Calculated properties

crystal	system	theory	remark	harmonic frequency [cm^-1]	ν̃_harm with H replaced by ²H [cm^-1]
α-cristobalite SiO2(101) surface with 4.9 single silanol groups per nm²	band of the Hf-O stretch of O bonded to Hf and Si (mixed with the Si-O stretch of O bonded to Hf and Si; one mode per cell) at the reacting site after the step Hf-O-H* + SiH3(NiPr2) → Hf-O-SiH3* + HNiPr2 (earlier: HfCl4 binds at O-H and loses Cl as HCl, then H2O replaces the grafted group's Cl with OH, releasing HCl (three times)), in-plane cell area of 1.6 nm²	r2SCAN+rVV10	such values missed their lab check in r2SCAN+rVV10; the product may have lower forms; less sure, as it couples to atoms that were held	391	372